Compound; Space group; Functional; Remark; top zone-centre optical mode [cm⁻¹]
C2H6Zn; P2_1/c; rVV10; without LO-TO splitting; 3026
TiNi6Si; P4/mmm; PET-OMat-S (machine-learned potential); without LO-TO splitting; 307
MoPt3NiSi7; Pmm2; PET-OMat-S (machine-learned potential); without LO-TO splitting; 372
Ba2Cu2Cd2Te5; C2/m; SevenNet-0 (machine-learned potential); without LO-TO splitting; 146